| Crystal | System | Method | Result |
|---|---|---|---|
| neutral complex [Si(C₇H₅O₃)(OH)₃] in water | tetrahedral, singlet, ligand bound by 1 carboxyl O, protonated at phenolic O; ligand, in any protonation state: salicylate | B3LYP-D4/C-PCM with no outer waters | bond length r(O-H) at the H bearing the most positive charge 0.969 angstrom; zero point energy EZP 398.2 kJ/mol; coordination number of Si 4 |
| gaseous Mo(CO)3(PMe3) | name: tricarbonyl(trimethylphosphine)molybdenum | ωB97X-D3(BJ) | smallest molybdenum–carbon internuclear separation (central atom to ligand) 1.906 angstrom; maximum centre-to-ligand Mo–C distance 2.006 angstrom; interatomic distance d(Mo-P) 2.470 angstrom; smallest C–Mo–C valence angle 87 °; largest C–Mo–C bond angle 89 °; minimum bond angle θ(C–Mo–P) 89 ° |